First-principles data

Crystal  Case  Theory  Remark  +1/-1 CTL with respect to the VBM of Si [eV]  EC − Et (+1/-1, Si) [eV]  (+1/-1) charge transition level above the a-SiO2 VBM [eV]  Ec − E(+1/-1), amorphous SiO2 [eV]
interstitial H near the interface of SiO2 on Si(001) under 1.5% biaxial compression  8.3 Å into Si from interface 1, 2 Si bonds at q = +1, 1 Si bonds at q = -1  HSE06  one site in one model; this method missed its lab check  0.66  0.28  4.19  3.29